Computed values

HfTi<sub>2</sub>NbN<sub>4</sub> (space group P-6m2, no. 187) (keeping the HfZr<sub>2</sub>NbN<sub>4</sub> lattice) was studied in vdW-DF-cx, where its electronic DOS in a window of about ±0.2 eV centered on the Fermi energy equals 0.477 states/eV per atom.
GaAlAs<sub>2</sub> (space group P-4m2, no. 115) was studied in PBEsol, where its aggregate shear-wave velocity V<sub>S</sub> equals 3.033 km s⁻¹ and its θ<sub>D</sub> from elastic constants equals 353.7 K.
Within PBEsol, Cd<sub>2</sub>STe (space group P-4m2, no. 115) ((001)-plane biaxial strain: +0.75%) is found to have a B<sub>0</sub> of 49 GPa.
Within r2SCAN, WRuSi (space group F-43m, no. 216) is found to have a cell volume per atom of 16 Å3/atom.
Within PET-OMAD-S (machine-learned potential), TaAl2 (space group P6/mmm) is found to have a cell volume per atom of 16 Å3/atom.
Within PBEsol, CdS (space group P63/mmc) is found to have an aggregate shear-wave velocity V<sub>S</sub> of 1.636 km s⁻¹ and a θ<sub>D</sub> from elastic constants of 203.0 K. Experiment gives CdS (hexagonal, point group 6mm, P63mc) a transverse speed of sound of 1.8 km/s (single crystal, shear mode). Experiment gives CdS (wurtzite, P63mc) a Debye temperature of 219.32 K (from elastic constants).
Within HSE06@PBE, ZrPtGe (space group F-43m, no. 216) (-1% strain applied along the [110] axis) is found to have a computed energy band gap of 1.4 eV.
Within PBEsol, GaAl<sub>2</sub>N<sub>3</sub> (space group P-3m1, no. 164) is found to have a cell volume per atom of 9 Å3/atom.
TiWRuCu (space group P4mm) was studied in PBEsol, where its cell volume per atom equals 14 Å3/atom.
NaInO<sub>2</sub> (space group R-3m, no. 166) (+1% strain applied along the [0001] axis) was studied in PET-OMat-S (machine-learned potential), where its cell volume per atom equals 13 Å3/atom.
Within r2SCAN, NbMo (space group Pm-3m, no. 221) (m/n superlattice, m = 1, n = 1) is found to have an electronic DOS in a window of about ±0.4 eV centered on the Fermi energy of 0.639 states/eV per atom, a Hill shear modulus of 77.44 GPa, a VRH Young's modulus of 208.4 GPa, a free-carrier plasma energy averaged over all directions of 8.349 eV, a mean ρ<sub>0</sub> × λ over crystal directions of 6.529 10⁻¹⁶ Ω m² and a Poisson's ratio (Hill) of 0.345.
Within PBEsol, CuAl5 (space group P2/m) is found to have a ρ<sub>calc</sub> of 3.604 g/cm^3, a mean nearest-neighbor separation of 2.702 Å, a length of lattice vector a of 4.840 Å, a lattice constant b of 2.765 Å, a lattice parameter c of 6.840 Å and a conventional unit cell angle β of 92.41 degrees.